1. SiC (F-43m), Al on Si's site at the Si core of the Lomer edge dislocation, Burgers vector 1/2⟨110⟩, line along ⟨110⟩, glide plane (001), core structure: 5/7 ring, one defect per 12.3 Å of line: HSE06 on r2SCAN geometries (remark: not checked against measurements; the crystal between the cell's cores is strongly sheared) lowest-formation-energy charge state in the dislocation core, E$_F$ at midgap -1 e, equilibrium charge state q in the bulk for E$_F$ = E$_{VBM}$ + E$_g$/2 -1 e
2. zinc-blende InP, Cd-for-In substitution neighboring a Si-for-In substitution, charge 0, Cs symmetry, local vibrational mode: the 6th highest of 8 found about its light atoms, in a phonon gap: r²SCAN (remark: further local modes may be missing) kinetic energy distribution (KED) fraction for the Si atom in the defect 0.27, fraction of the mode's kinetic energy on a P atom 2.28 Å from the defect's Si atom 0.13, fraction of the mode's kinetic energy on a P atom 2.32 Å from the defect's Si atom (larger fraction of 2 such atoms) 0.12, fraction of the mode's kinetic energy on a P atom 2.32 Å from the defect's Si atom (smaller fraction of 2 such atoms) 0.10, fraction of the mode's kinetic energy on a P atom 2.31 Å from the defect's Si atom 0.08, angular deviation from ⟨100⟩ of the motion of the silicon atom in the defect 9 degrees
3. C diffusion along the coincidence interface of Ru(0001) with Si-terminated 3C-SiC(111), periodic interface cell with 4:3 surface cells, 30° between the lattices, SiC strain 1.4% × 1.4%: RPBE (remark: the same calculation in r2SCAN missed its lab check; an idealized interface) activation energy for diffusion along [2$\bar{1}$$\bar{1}$0] (including any defect formation energy) 1.24 eV, activation energy for diffusion along [01$\bar{1}$0] (including any defect formation energy) 1.24 eV, change in diffusion activation energy from bulk to boundary (direction of lowest activation energy) -0.15 eV, lowest grain-boundary diffusion activation energy relative to bulk, including the segregation energy -0.73 eV
4. fluorinated bixbyite In$_2$O$_3$(111), F areal density 3.4 × 10¹⁴ cm⁻², ligand transfer F* + SiBr4 → Br* + SiFBr3, which hands Br to a top In atom (originally bonded to 3 O and 3 F), A = 1.78 nm² per surface cell: r2SCAN+rVV10 (remark: this method missed its lab check on barriers; a higher saddle may lie on the way; a lower path may exist; the barrier may be largely the molecule's release from another site) transition-state energy vs. reactants at infinite separation 0.15 eV, energy barrier of the back reaction from the adsorbed products 1.86 eV